Computed values

With r2SCAN+rVV10, we obtain for potassium lithium bromide (KLiBr2) (space group Cmcm, orthorhombic) an effective mass of electrons of 0.39 m0. Calculations on corundum-type indium(III) oxide with r²SCAN yield an effective mass of electrons of 0.20 m0. In the lab, In2O3 (Ia-3) shows an electron mass of 0.3 m_e (density-of-states). With r2SCAN+rVV10, we obtain for C12H19NO3 (space group P1, triclinic) an effective mass of electrons of 8.00 m0. Calculations on C6H16N2O6 (space group P21, monoclinic) with r2SCAN+rVV10 yield an effective mass of electrons of 11.00 m0. Calculations on YAgSn2S4 (space group P2/m) with r²SCAN yield an effective mass of electrons of 0.58 m0. With r²SCAN, we obtain for lithium strontium rhenium nitride (LiSr2ReN4) (space group P21/m, monoclinic) an effective mass of electrons of 0.82 m0. With r2SCAN+rVV10, we obtain for rubidium scandium neptunium sulfide (Rb4ScNp3S8) (space group R-3m, rhombohedral) an effective mass of electrons of 0.56 m0. Calculations on scandium gallium oxide (ScGaO3) (space group C2/c, monoclinic) with r²SCAN yield an effective mass of electrons of 0.55 m0. Calculations on indium gallium oxide (InGa7O12) (space group P-1, triclinic) with r²SCAN yield an effective mass of electrons of 0.26 m0. Calculations on strontium iron neptunium oxide (SrFeNpO5) (space group C2/c, monoclinic) with r2SCAN+U yield an effective mass of electrons of 2.40 m0. Calculations on Ba3Ta2VO9 (space group P-3m1) with r2SCAN+U yield an effective mass of electrons of 1.00 m0. Calculations on Sr7Br2Cl12 (space group P-6) with r2SCAN+rVV10 yield an effective mass of electrons of 0.52 m0. With r2SCAN+rVV10, we obtain for potassium sodium iridium bromide (K2NaIrBr6) (space group R-3, rhombohedral) an effective mass of electrons of 1.10 m0. With r2SCAN+U, we obtain for copper iron iridium oxide (Cu2FeIrO4) (space group P-3m1, trigonal) an effective mass of electrons of 19.00 m0. Calculations on Sr2CmRuO6 (space group P21/c, monoclinic) with r²SCAN yield an effective mass of electrons of 0.54 m0. With r2SCAN+rVV10, we obtain for Ba10N5Cl4F (space group R-3m) an effective mass of electrons of 0.86 m0. Calculations on KIn3S5 (space group C2/m) with r²SCAN yield an effective mass of electrons of 0.26 m0. Calculations on RbKLi2Te2 (space group P4mm) with r2SCAN+rVV10 yield an effective mass of electrons of 0.28 m0. With r2SCAN+rVV10, we obtain for francium sodium chloride (Fr4NaCl5) (space group R-3m, rhombohedral) an effective mass of electrons of 0.37 m0. Calculations on Rb2YNpSe4 (space group P2/m) with r2SCAN+rVV10 yield an effective mass of electrons of 0.50 m0. With r²SCAN, we obtain for Rb2Cd3(SO4)3(OH)2·2H2O (space group Cmc21, orthorhombic) an effective mass of electrons of 0.58 m0. Calculations on lithium gold oxide (Li3AuO3) (space group P42/mnm, tetragonal) with r²SCAN yield an effective mass of electrons of 1.60 m0. Calculations on TiNb3(PO4)6 (space group P1) with r2SCAN+U yield an effective mass of electrons of 7.30 m0. Calculations on Sr2LaSbO6 (space group P21/c, monoclinic) with r²SCAN yield an effective mass of electrons of 0.72 m0.